Simulation summary

When a surface Ru atom (bonded to 9 Ru, and to O of the adsorbate; 0.1 Å above the adsorbate-free surface's top heavy atom; one of 3 alike) beside intact adsorbed Hf(OtBu)4 on bare (0001)-oriented ruthenium surface (at a coverage of 0.63/nm²) is calculated with r2SCAN+rVV10, the shortest Ru-Ru bond distance is 2.62 angstrom, the maximum bond distance r_max(Ru–Ru) is 2.76 angstrom and the length of the Ru-O bond to the adsorbed species is 2.20 angstrom.